First-principles data

crystal & symmetry & theory & result \\
\hline
Ba$_2$NiSbN & P4/mmm & r²SCAN+rVV10 & barium 5d density of states at the Fermi energy per eV per barium atom 0.14; nickel 3d density of states at the Fermi energy per eV per nickel atom 0.59; antimony 5s density of states at the Fermi energy per eV per antimony atom 0.011; antimony 5p density of states at the Fermi energy per eV per antimony atom 0.26; nitrogen 2p density of states at the Fermi energy per eV per nitrogen atom 0.37 \\
Dy$_2$Ir$_3$Ge$_5$ & Ibam & r²SCAN & dysprosium 5d density of states at the Fermi energy per eV per dysprosium atom 0.40; iridium 5d density of states at the Fermi energy per eV per iridium atom 0.34; germanium 4s density of states at the Fermi energy per eV per germanium atom 0.033; germanium 4p density of states at the Fermi energy per eV per germanium atom 0.23 \\